{"compound": "Ta", "space_group": "Im-3m", "system": "(111) facet, 4.7 Å film", "method": "DFT-PBEsol", "density of states within about 0.2 eV of the Fermi energy [states/eV per atom]": 0.864}
{"compound": "AlSrGe", "system": "thin film exposing the (11-20) face, about 11 Å thick (on the ordered crystal's own axes)", "method": "DFT-r2SCAN", "density of states within about 0.2 eV of the Fermi energy [states/eV per atom]": 0.394}
{"compound": "Hg2Sr3", "space_group": "P4/mbm", "system": "(100) facet, 9.1 Å film", "method": "DFT-PBE", "remark": "doubtful", "density of states within about 0.2 eV of the Fermi energy [states/eV per atom]": 0.870}
{"compound": "HfZrTiN3", "space_group": "Imm2", "system": "(010) surface, 4.4 Å film", "method": "DFT-PBEsol", "density of states within about 0.2 eV of the Fermi energy [states/eV per atom]": 0.465}
{"compound": "Ca2SrPBi", "space_group": "P4/mmm", "method": "DFT-PBE", "remark": "doubtful", "density of states within about 0.2 eV of the Fermi energy [states/eV per atom]": 0.050}
{"compound": "HfSeTe", "space_group": "P3m1", "method": "DFT (LDA)", "density of states within about 0.2 eV of the Fermi energy [states/eV per atom]": 0.234, "mean Fermi speed [10⁵ m/s]": 4.291}
{"compound": "C40 NbSi2", "space_group": "P6422", "system": "(0001) facet, 4.4 Å film", "method": "DFT-PBE", "density of states within about 0.2 eV of the Fermi energy [states/eV per atom]": 0.562}
{"compound": "Nb", "space_group": "Im-3m", "system": "(110) facet, 14.0 Å film", "method": "PW91", "density of states within about 0.2 eV of the Fermi energy [states/eV per atom]": 1.422}
{"compound": "Nb2PdS6", "space_group": "C2/m", "method": "rev-vdW-DF2", "density of states within about 0.2 eV of the Fermi energy [states/eV per atom]": 0.161}
{"compound": "Al2Mg", "space_group": "Cmcm", "system": "(100) facet, 8.3 Å film", "method": "DFT (LDA)", "remark": "doubtful", "density of states within about 0.2 eV of the Fermi energy [states/eV per atom]": 0.363}
{"compound": "Ni2LaGe2", "space_group": "I4/mmm", "method": "DFT-PBEsol", "density of states within about 0.2 eV of the Fermi energy [states/eV per atom]": 0.783}
{"compound": "D022 Pd3V", "space_group": "I4/mmm", "method": "PBE+rVV10L", "density of states within about 0.2 eV of the Fermi energy [states/eV per atom]": 0.825, "mean Fermi speed [10⁵ m/s]": 2.951, "spin polarization near the Fermi level [%]": 26.71, "maximum site-projected spin moment [Bohr magnetons]": 0.457}
{"compound": "Ni2GeSi", "space_group": "Pmc21", "system": "(010) surface, 11.5 Å film", "method": "DFT-PBEsol", "density of states within about 0.2 eV of the Fermi energy [states/eV per atom]": 0.501}
{"compound": "Sn4Ni3", "space_group": "C2/m", "system": "(110) facet, 11.6 Å film", "method": "DFT-r2SCAN", "density of states within about 0.2 eV of the Fermi energy [states/eV per atom]": 0.599}
{"compound": "CuAl", "space_group": "R-3m", "system": "(11-20) facet, 8.3 Å film", "method": "DFT-PBE", "density of states within about 0.2 eV of the Fermi energy [states/eV per atom]": 0.433}
{"compound": "Mo", "space_group": "Im-3m", "system": "(001) facet, 6.3 Å film", "method": "DFT (LDA)", "density of states within about 0.2 eV of the Fermi energy [states/eV per atom]": 1.292}